Computed values

- cesium iodide CsI (P-6m2, no. 187): HSE06 net magnetic moment 0.00 μB/atom
- lithium lutetium molybdenum oxide LiLuMo2O8 (C2/m, no. 12): r²SCANh calculated least direct gap 5.26 eV, density 4.82 g/cm³; vs expt.: LiLuMo2O8 (scheelite-type, I41/a): band gap 3.58 eV
- thallium lanthanum selenide TlLaSe2 (R-3m, no. 166): G0W0 with the Wannier-Mott model (from r²SCAN) (remark: estimated for the indirect exciton, with the direct one at 2.90 eV, and with the binding by the Wannier-Mott model) calculated optical gap by G0W0 and the Bethe-Salpeter equation 2.36 eV
- MnCl3 (C2/c): r²SCAN+U+rVV10 largest atomic moment 3.85 μB, magnetisation 0.54 T, size of the spin polarisation at Fermi level 100 %, lead of parallel spins over the best other order 17 meV per magnetic atom